Relaxed structures from a DFT study of these cases:
- Mo(CO)6 adsorbed on a full inhibitor layer of (dimethylamino)dimethyl(octyl)silane (bound by SiMe2(nOct)(NMe2) → SiC11H26N* + CH3*; 1.3 per nm²) on bare W(110)
- the reaction Mo(CO)6 → Mo(CO)5* + CO* at a full inhibitor layer of (dimethylamino)dimethyl(octyl)silane (bound by SiMe2(nOct)(NMe2) → SiC11H26N* + CH3*; 1.3 per nm²) on bare W(110)
- the reaction Mo(CO)6 → Mo(CO)6* (between the inhibitors) at a full inhibitor layer of (dimethylamino)dimethyl(octyl)silane (bound by SiMe2(nOct)(NMe2) → SiC11H26N* + CH3*; 1.3 per nm²) on bare W(110)
- Mo(CO)6 adsorbed on a full inhibitor layer of (dimethylamino)dimethyl(octyl)silane (bound by SiMe2(nOct)(NMe2) → SiC11H26N* + CH3*; 1.3 per nm²), less one molecule per cell, on bare W(110)
- the reaction Mo(CO)6 → Mo(CO)5* + CO* at a full inhibitor layer of (dimethylamino)dimethyl(octyl)silane (bound by SiMe2(nOct)(NMe2) → SiC11H26N* + CH3*; 1.3 per nm²), less one molecule per cell, on bare W(110)

They can include metastable forms and reference structures, such as a clean host or a free molecule. Learned potentials proposed many of the starting structures, and made any amorphous part.

A slab (C18H29MoNO6SiW84), relaxed in r2SCAN+rVV10 with the first 42 atoms held:
140
Lattice="12.9382 0 0 -5.9863 11.47 0 0 0 27.5" pbc="T T F"
W 3.862 0.273 6
W 11.586 0.819 6
W 6.373 1.365 6
W 1.159 1.912 6
W 8.883 2.458 6
W 3.669 3.004 6
W -1.545 3.55 6
W 6.179 4.096 6
W 0.965 4.643 6
W 8.69 5.189 6
W 3.476 5.735 6
W -1.738 6.281 6
W 5.986 6.827 6
W 0.772 7.374 6
W 8.497 7.92 6
W 3.283 8.466 6
W -1.931 9.012 6
W 5.793 9.558 6
W 0.579 10.104 6
W -4.635 10.651 6
W 3.09 11.197 6
W 0 0 8.235
W 7.724 0.546 8.235
W 2.51 1.092 8.235
W 10.235 1.639 8.235
W 5.021 2.185 8.235
W -0.193 2.731 8.235
W 7.531 3.277 8.235
W 2.317 3.823 8.235
W 10.042 4.37 8.235
W 4.828 4.916 8.235
W -0.386 5.462 8.235
W 7.338 6.008 8.235
W 2.124 6.554 8.235
W -3.09 7.101 8.235
W 4.635 7.647 8.235
W -0.579 8.193 8.235
W 7.145 8.739 8.235
W 1.931 9.285 8.235
W -3.283 9.832 8.235
W 4.441 10.378 8.235
W -0.772 10.924 8.235
W 3.846 0.304 10.443
W 3.303 8.459 10.441
W 11.571 0.822 10.461
W 6.395 1.353 10.484
W 1.153 1.925 10.481
W 8.876 2.442 10.491
W 3.664 3.014 10.468
W -1.532 3.566 10.485
W 6.167 4.081 10.488
W 0.945 4.648 10.465
W 8.67 5.19 10.452
W 3.472 5.719 10.489
W -1.739 6.287 10.492
W 5.99 6.823 10.468
W 0.762 7.354 10.508
W 8.514 7.925 10.468
W -1.924 9.011 10.463
W 5.799 9.557 10.466
W 0.597 10.103 10.47
W -4.641 10.655 10.461
W 3.096 11.182 10.474
W 2.491 1.066 12.625
W 10.25 1.608 12.628
W -0.185 2.758 12.628
W 7.366 6.025 12.608
W 2.156 6.492 12.584
W -3.071 7.149 12.631
W 4.64 7.654 12.617
W 7.117 8.687 12.621
W 2.007 9.277 12.629
W -3.319 9.834 12.646
W 4.437 10.369 12.635
W -0.858 10.924 12.624
W 6.963 11.431 12.615
W 4.958 2.206 12.726
W 7.604 3.332 12.719
W 2.303 3.807 12.699
W 10.074 4.377 12.652
W 4.87 4.945 12.659
W -0.57 8.193 12.703
W 7.687 0.532 12.809
W -0.395 5.495 12.851
C 0.492 10.187 14.018
C 3.813 2.925 14.153
O 0.784 8.88 14.318
C -4.292 11.3 14.324
C 7.269 1.928 14.421
H -5.382 11.203 14.618
H -3.863 10.323 14.692
O 7.617 3.099 14.795
H 10.436 1.314 14.882
O 2.956 3.395 14.917
H 4.688 5.552 14.9
H 2.091 0.577 15.03
Si -1.822 4.322 15.004
H 4.598 7.985 15.048
H -0.208 2.35 15.079
N -0.495 5.619 15.123
H 4.53 10.497 15.057
Mo 6.011 0.426 15.225
H -1.914 7.21 15.261
H 1.102 4.291 15.542
H 6.761 6.873 15.591
C -1.053 2.728 15.699
H 1.503 6.005 15.683
H -0.254 7.633 15.718
H 5.882 4.59 15.833
C -1.012 6.852 15.764
H 6.583 9.328 15.785
C 10.881 1.59 15.869
C 0.727 5.252 15.865
C 5.192 5.431 15.887
H 12.545 0.262 16.092
H 9.363 5.754 16.108
C 4.978 7.944 16.096
C 4.811 10.491 16.134
C -1.622 11.163 16.106
C 5.885 6.733 16.241
H 9.028 4.04 16.285
C 9.824 4.785 16.302
C 5.67 9.263 16.398
C 11.514 0.327 16.453
H 10.019 1.908 16.464
C 1.019 10.793 16.497
H 4.382 5.181 16.577
C 5.878 1.822 16.7
H -0.588 2.95 16.669
H 4.076 7.832 16.709
H 3.862 10.421 16.669
O -2.502 10.75 16.729
H -1.249 6.657 16.814
H 0.52 5.224 16.942
O 1.578 10.089 17.222
H 10.273 4.793 17.302
H 6.27 6.677 17.266
H 6.007 9.267 17.442
H 11.6 0.441 17.54
O 5.867 2.554 17.582

A slab (C18H29MoNO6SiW84), relaxed in r2SCAN+rVV10 with the first 42 atoms held:
140
Lattice="12.9382 0 0 -5.9863 11.47 0 0 0 27.5" pbc="T T F"
W 3.862 0.273 6
W 11.586 0.819 6
W 6.373 1.365 6
W 1.159 1.912 6
W 8.883 2.458 6
W 3.669 3.004 6
W -1.545 3.55 6
W 6.179 4.096 6
W 0.965 4.643 6
W 8.69 5.189 6
W 3.476 5.735 6
W -1.738 6.281 6
W 5.986 6.827 6
W 0.772 7.374 6
W 8.497 7.92 6
W 3.283 8.466 6
W -1.931 9.012 6
W 5.793 9.558 6
W 0.579 10.104 6
W -4.635 10.651 6
W 3.09 11.197 6
W 0 0 8.235
W 7.724 0.546 8.235
W 2.51 1.092 8.235
W 10.235 1.639 8.235
W 5.021 2.185 8.235
W -0.193 2.731 8.235
W 7.531 3.277 8.235
W 2.317 3.823 8.235
W 10.042 4.37 8.235
W 4.828 4.916 8.235
W -0.386 5.462 8.235
W 7.338 6.008 8.235
W 2.124 6.554 8.235
W -3.09 7.101 8.235
W 4.635 7.647 8.235
W -0.579 8.193 8.235
W 7.145 8.739 8.235
W 1.931 9.285 8.235
W -3.283 9.832 8.235
W 4.441 10.378 8.235
W -0.772 10.924 8.235
W 3.86 0.277 10.479
W 11.589 0.822 10.475
W 6.373 1.361 10.48
W 1.156 1.917 10.465
W 8.891 2.457 10.476
W 3.665 3.007 10.471
W -1.534 3.563 10.491
W 6.183 4.098 10.468
W 0.96 4.639 10.482
W 8.681 5.188 10.458
W 3.477 5.742 10.468
W -1.743 6.278 10.474
W 5.986 6.828 10.471
W 0.761 7.362 10.485
W 8.5 7.918 10.469
W 3.28 8.467 10.47
W -1.925 9.023 10.476
W 5.79 9.554 10.468
W 0.586 10.107 10.469
W -4.632 10.654 10.473
W 3.09 11.196 10.473
W 7.699 0.549 12.648
W 2.548 1.099 12.642
W 10.22 1.636 12.632
W 5.055 2.227 12.633
W 7.542 3.279 12.638
W 2.355 3.821 12.613
W 4.845 4.924 12.632
W 7.361 6.001 12.628
W 2.151 6.57 12.617
W -3.078 7.112 12.621
W 4.639 7.65 12.636
W -0.583 8.213 12.619
W 7.143 8.729 12.634
W 1.913 9.297 12.639
W -3.295 9.815 12.646
W 4.423 10.368 12.626
W 6.941 11.434 12.609
W -0.153 2.711 12.693
W 10.036 4.362 12.659
W -0.78 10.956 12.687
W -0.375 5.486 12.786
C -2.567 11.104 14.363
H 2.942 0.589 14.722
H 0.329 2.092 14.677
Si -1.424 4.05 14.812
H -1.519 11.159 14.766
H -3.062 10.298 14.945
H 6.958 11.361 14.992
N -0.307 5.518 15.053
H 10.794 1.214 15.273
H 1.518 4.459 15.275
H -1.959 6.819 15.34
H 7.01 8.96 15.35
C -0.417 2.533 15.401
H 1.633 6.211 15.5
H 7.019 6.453 15.507
H -0.364 7.587 15.459
H 4.826 10.229 15.519
H 4.824 5.215 15.604
H 4.874 7.731 15.55
C 1.006 5.328 15.688
C -0.938 6.682 15.699
C 11.674 1.367 15.92
C 12.45 0.061 15.978
H 9.519 5.061 15.978
O 8.089 0.961 16.125
H 9.558 3.307 16.131
C 10.175 4.207 16.145
H 0.266 2.891 16.181
C 6.426 9.015 16.288
C 5.619 10.306 16.281
O 3.527 2.536 16.409
H 6.124 4.316 16.382
C 6.391 6.475 16.412
C 5.576 7.76 16.402
C 5.523 5.227 16.45
H 0.348 0.146 16.685
C 7.179 0.956 16.813
H 0.896 5.206 16.774
H -0.955 6.557 16.789
H 11.275 1.609 16.912
C 4.315 1.956 16.997
H 10.647 4.298 17.131
H 7.171 9.042 17.094
O -1.376 9.564 17.139
H 5.102 10.433 17.241
H 7.084 6.48 17.262
H 4.949 7.811 17.302
H 4.928 5.185 17.367
C -1.007 10.587 17.49
Mo 5.645 0.928 18.193
C 6.342 2.715 18.934
O 6.742 3.697 19.357
C 0.914 11.399 19.466
C 4.199 0.885 19.641
O 1.608 10.846 20.184
O 3.394 0.854 20.452

A slab (C18H29MoNO6SiW84), relaxed in r2SCAN+rVV10 with the first 42 atoms held:
140
Lattice="12.9382 0 0 -5.9863 11.47 0 0 0 27.5" pbc="T T F"
W 3.862 0.273 6
W 11.586 0.819 6
W 6.373 1.365 6
W 1.159 1.912 6
W 8.883 2.458 6
W 3.669 3.004 6
W -1.545 3.55 6
W 6.179 4.096 6
W 0.965 4.643 6
W 8.69 5.189 6
W 3.476 5.735 6
W -1.738 6.281 6
W 5.986 6.827 6
W 0.772 7.374 6
W 8.497 7.92 6
W 3.283 8.466 6
W -1.931 9.012 6
W 5.793 9.558 6
W 0.579 10.104 6
W -4.635 10.651 6
W 3.09 11.197 6
W 0 0 8.235
W 7.724 0.546 8.235
W 2.51 1.092 8.235
W 10.235 1.639 8.235
W 5.021 2.185 8.235
W -0.193 2.731 8.235
W 7.531 3.277 8.235
W 2.317 3.823 8.235
W 10.042 4.37 8.235
W 4.828 4.916 8.235
W -0.386 5.462 8.235
W 7.338 6.008 8.235
W 2.124 6.554 8.235
W -3.09 7.101 8.235
W 4.635 7.647 8.235
W -0.579 8.193 8.235
W 7.145 8.739 8.235
W 1.931 9.285 8.235
W -3.283 9.832 8.235
W 4.441 10.378 8.235
W -0.772 10.924 8.235
W 8.917 2.428 10.434
W 3.453 5.754 10.439
W 3.858 0.294 10.484
W 11.611 0.824 10.474
W 6.356 1.368 10.5
W 1.157 1.92 10.464
W 3.662 3.021 10.461
W -1.535 3.554 10.499
W 6.175 4.101 10.465
W 0.949 4.639 10.469
W 8.674 5.169 10.483
W -1.748 6.286 10.468
W 5.983 6.813 10.498
W 0.76 7.383 10.484
W 8.486 7.898 10.475
W 3.287 8.468 10.455
W -1.925 9.043 10.499
W 5.799 9.552 10.465
W 0.586 10.122 10.485
W -4.624 10.651 10.478
W 3.106 11.189 10.473
W 7.715 0.523 12.643
W 2.573 1.12 12.629
W 7.661 3.249 12.648
W 2.348 3.824 12.589
W 10.062 4.388 12.648
W 4.778 4.932 12.642
W 2.14 6.55 12.569
W -3.121 7.093 12.621
W 4.635 7.691 12.63
W -0.623 8.207 12.609
W 7.138 8.7 12.629
W -3.332 9.795 12.635
W 4.457 10.353 12.606
W 6.941 11.433 12.607
W 10.257 1.636 12.72
W 4.999 2.275 12.729
W -0.141 2.712 12.724
W 1.945 9.283 12.694
W -0.383 5.517 12.762
W 7.337 6.018 12.752
W -0.756 10.957 12.907
C 6.193 3.872 13.953
C 0.405 9.895 14.129
C 8.572 1.544 14.276
O 6.028 5.177 14.362
C -2.718 11.129 14.36
H 0.551 2.107 14.585
H 12.571 0.057 14.748
H 2.737 0.581 14.72
O 9.764 1.48 14.76
Si -1.174 4.068 14.827
H -3.281 10.271 14.804
O 1.221 9.327 14.886
H -1.757 11.171 14.918
Mo 6.543 1.897 14.987
N -0.251 5.654 15.028
H 4.156 7.582 14.991
H 4.609 10.177 15.052
H 1.711 4.857 15.215
H 1.59 6.625 15.341
H -2.038 6.762 15.321
C -0.032 2.641 15.403
H -0.534 7.697 15.474
C 1.1 5.673 15.601
C -1.012 6.736 15.686
C 12.819 0.141 15.839
C 4.7 2.15 15.761
H 5.724 7.621 15.814
H 0.97 0.093 15.924
H 0.81 3.128 15.904
H 9.638 4.95 15.859
C 4.646 7.606 15.996
H 9.836 3.219 16.122
C 10.362 4.167 16.076
H 4.387 5.449 16.144
H 6.774 9.511 16.186
C 4.729 10.179 16.16
C -0.612 1.512 16.286
H 11.241 1.523 16.289
O 3.695 2.329 16.302
C 6.896 0.442 16.36
C 7.123 3.209 16.369
C 6.2 10.393 16.494
H 4.126 11.019 16.511
H 1.061 5.606 16.696
H 3.078 8.9 16.675
C 4.171 8.871 16.708
C 4.27 6.343 16.757
H -1.018 6.591 16.773
H -2.132 4.364 17.059
H 3.237 6.396 17.109
O 7.354 3.998 17.171
O 1.142 11.188 17.219
H -0.285 1.683 17.317
H 4.908 6.228 17.637
H 6.31 10.467 17.584
H 4.445 8.793 17.769
